DFT results

bond-breaking step (CH3)2NNH2* → CH3N(CH2)NH2* + hydrogen adatom on rhodium (111) with a preadsorbed PF3 density of 3.0 nm⁻², 1.01 nm² cell
functional: harmonic transition-state theory on rev-vdW-DF2
remark: this method missed its lab check on clean surfaces' barriers; the barrier may be too high, as the path starts above the reactants' lowest state; the layer rearranges into a higher form than its reference, and a lower one may exist; may be too fast, as any rise to the separated fragments isn't counted
log10 of the forward rate coefficient in s⁻¹ at 200 °C: 3.4
log10 of the forward rate coefficient in s⁻¹ at 300 °C: 5.2
log10 of the forward rate coefficient in s⁻¹ at 400 °C: 6.4

reaction MoO2(acac)2* → MoO(acac)2* + O* on Mo(321) precovered with 7.8 H per nm², 1.67 nm² cell, acac: acetylacetonate
functional: harmonic transition-state theory on rev-vdW-DF2
remark: this method missed its lab check on clean surfaces' barriers; the barrier may be far too high, as the path may not begin at the reactant's lowest pose; no saddle was found on the path; may be too fast, as any rise to the separated fragments isn't counted
log10 of the forward rate coefficient in s⁻¹ at 200 °C: 2.4
log10 of the forward rate coefficient in s⁻¹ at 300 °C: 4.4
log10 of the forward rate coefficient in s⁻¹ at 400 °C: 5.8
log10 of the probability of reaction per impinging gas molecule at 300 °C, provided the layer does not block it: 0.0

reaction NiCp(NO)* + H* → Ni(NO)* + CpH* on Ni/Si-terminated NiSi(010) (axes b < a < c)
functional: harmonic transition-state theory on optB88-vdW//rev-vdW-DF2
remark: the same calculation in rev-vdW-DF2 missed its lab check on barriers; the path may rise further; only an estimate, as no saddle converged
log10 of the forward reaction rate per site in s⁻¹ at unit coverages and 200 °C: -1.8
log10 of the forward reaction rate per site in s⁻¹ at unit coverages and 300 °C: 0.8
log10 of the forward reaction rate per site in s⁻¹ at unit coverages and 400 °C: 2.6
log10(k_rev/s⁻¹) at 300 °C, per site at unit coverages: -0.3

reaction Al(CH3)2Cl* → Al(CH3)Cl* + CH3* on the Al/Ni termination of NiAl(110) precovered by CH3 at 7.5 per nm², 0.94 nm² cell
functional: harmonic transition-state theory on RPBE//rev-vdW-DF2
remark: an adsorbed state may be short-lived; the layer has a lower arrangement that the search missed; the barrier may be far too high, as the path may not begin at the reactant's lowest pose; the saddle has no imaginary mode on a rigid slab; the layer rearranges into a higher form than its reference, and a lower one may exist; may be too fast, as any rise to the separated fragments isn't counted; the reactant is unbound in this method, so this means little
log10 of the forward rate coefficient in s⁻¹ at 200 °C: -13.9
log10 of the forward rate coefficient in s⁻¹ at 300 °C: -9.8
log10 of the forward rate coefficient in s⁻¹ at 400 °C: -6.9

reaction Ir(MeCp)(cod)* → Ir(cod)* + (MeCp)* on Ir(211) precovered with 7.7 NH per nm², 1.82 nm² cell, cod: 1,5-cyclooctadiene
functional: harmonic transition-state theory on optB88-vdW//rev-vdW-DF2
remark: the same calculation in rev-vdW-DF2 missed its lab check on clean surfaces' barriers; may be too fast, as any rise to the separated fragments isn't counted
log10 of the forward rate coefficient in s⁻¹ at 200 °C: -1.6
log10 of the forward rate coefficient in s⁻¹ at 300 °C: 0.3
log10 of the forward rate coefficient in s⁻¹ at 400 °C: 1.6

RuH(ads) → Ru(ads) + H(ads) on mixed Al/Ru-terminated RuAl(110)
functional: harmonic transition-state theory on rev-vdW-DF2
remark: this method missed its lab check on barriers
log10 of the forward rate coefficient in s⁻¹ at 200 °C: 13.0
log10 of the forward rate coefficient in s⁻¹ at 300 °C: 13.1
log10 of the forward rate coefficient in s⁻¹ at 400 °C: 13.1
log10(k_rev/s⁻¹) at 300 °C, per site at unit coverages: 10.0

dissociation of adsorbed SiH2I2 into SiH2I* and I* on Si-terminated CoSi2(111) bearing 6.3 CH2CHCH2 per nm², 1.12 nm² cell
functional: harmonic transition-state theory on RPBE//rev-vdW-DF2
remark: the surface itself rearranges; the search may have missed a lower arrangement of the layer; a lower path may have been missed; no saddle, and the path may rise further; the reactant is unbound in this method, so this means little
log10 of the forward rate coefficient in s⁻¹ at 200 °C: -14.9
log10 of the forward rate coefficient in s⁻¹ at 300 °C: -10.1
log10 of the forward rate coefficient in s⁻¹ at 400 °C: -6.8

scission of Si3H8* into SiH3SiH2* and SiH3* on Si-terminated WSi2 (112) in its tetragonal form, precovered with 14.5 F atoms per nm², 1.24 nm² cell
functional: harmonic transition-state theory on rev-vdW-DF2
remark: this method missed its lab check on clean surfaces' barriers; the surface itself rearranges; the layer rearranges into a lower form than its reference; the layer has a lower arrangement that the search missed; counts from the reactant's rearranged layer; may include a further rebuilding of the surface; a lower path may have been missed; only an estimate, as no saddle converged
log10 of the forward rate coefficient in s⁻¹ at 200 °C: -16.2
log10 of the forward rate coefficient in s⁻¹ at 300 °C: -11.6
log10 of the forward rate coefficient in s⁻¹ at 400 °C: -8.3

decomposition Mo(C6H6)2* → Mo(C6H6)* + C6H6* on MoSi2(110) (tetragonal, Mo/Si-terminated)
functional: harmonic transition-state theory on rev-vdW-DF2
remark: this method missed its lab check on barriers; DFT didn't follow the whole path
log10 of the forward rate coefficient in s⁻¹ at 200 °C: 0.1
log10 of the forward rate coefficient in s⁻¹ at 300 °C: 2.2
log10 of the forward rate coefficient in s⁻¹ at 400 °C: 3.8
log10(k_rev/s⁻¹) at 300 °C, per site at unit coverages: -15.4
log10 of the reactive sticking coefficient at 300 °C: -6.4

reaction Ru(EtCp)(dmpd)* → Ru(dmpd)* + (EtCp)* on Ru(10-15) precovered with 1.2 dmpd per nm², 1.69 nm² cell, dmpd: 2,4-dimethylpentadienyl
functional: harmonic transition-state theory on rev-vdW-DF2
remark: this method missed its lab check on clean surfaces' barriers; the barrier may be far too high, as the path may not begin at the reactant's lowest pose; may be too fast, as any rise to the separated fragments isn't counted
log10 of the forward rate coefficient in s⁻¹ at 200 °C: 7.2
log10 of the forward rate coefficient in s⁻¹ at 300 °C: 8.2
log10 of the forward rate coefficient in s⁻¹ at 400 °C: 8.9
log10 of the probability of reaction per impinging gas molecule at 300 °C, provided the layer does not block it: 0.0

the reaction CH3NC(CH2)N* → CH2CN* + CH3N* on Al/Cu-terminated η2-CuAl(001) (axes b < c < a)
functional: harmonic transition-state theory on r²SCAN+rVV10//rev-vdW-DF2
remark: the same calculation in rev-vdW-DF2 missed its lab check on barriers; the barrier may be too low, as DFT didn't follow the whole path
log10 of the forward rate coefficient in s⁻¹ at 200 °C: -2.7
log10 of the forward rate coefficient in s⁻¹ at 300 °C: 0.3
log10 of the forward rate coefficient in s⁻¹ at 400 °C: 2.4
log10(k_rev/s⁻¹) at 300 °C, per site at unit coverages: 4.4

reaction SiH3N(CH3)2* → N(CH3)2* + SiH3* on the Co/Si termination of CoSi(100) precovered by Cl at 8.5 per nm², 1.17 nm² cell
functional: harmonic transition-state theory on r²SCAN+rVV10//rev-vdW-DF2
remark: the same calculation in rev-vdW-DF2 missed its lab check on clean surfaces' barriers; the surface itself rearranges; the layer rearranges into a higher form than its reference, and a lower one may exist; a lower path, on which other bonds change too, may exist; only an estimate, as no saddle converged; the slab's lower magnetic state isn't used; may be too fast, as any rise to the separated fragments isn't counted
log10 of the forward rate coefficient in s⁻¹ at 200 °C: -28.1
log10 of the forward rate coefficient in s⁻¹ at 300 °C: -21.6
log10 of the forward rate coefficient in s⁻¹ at 400 °C: -17.0
log10 of the probability of reaction per impinging gas molecule at 300 °C, provided the layer does not block it: -34.6